Compound	Case	Method	Remark	Result
bare Cu(111)	reaction Mn(EtCp)2 → Mn(EtCp)* + EtCp* (Mn(EtCp)2 = bis(ethylcyclopentadienyl)manganese), 0.88 nm² cell	r²SCAN+rVV10	crowded by its periodic images	net Bader charge of the reacting Mn atom at the TS 1.09 e
a-Si3N4 with an areal density of 4.3 per nm² for NH2 and 4.3 per nm² for NH	reaction [C7H5O2]* + Hf(NMe2)4 → NMe2* + [C7H5O2]Hf(NMe2)3 (Hf(NMe2)4 = tetrakis(dimethylamido)hafnium) at a full inhibitor layer of benzoic acid (bound by PhCOOH + NH2* → C7H5O2* + NH3; 4.3 per nm²), less one molecule per cell,, A = 1.16 nm², P = 10 Pa	transition-state theory on ωB97M-V//r²SCAN+rVV10	not checked against measurements; from a constrained structure, not a true saddle; its edge-sharing tetrahedra may be unusually reactive; one patch of a glass that a learned potential made; the slab has a lower form; with estimated vibrations	log10(k/s⁻¹) from the adsorbed state at 250 °C -29.7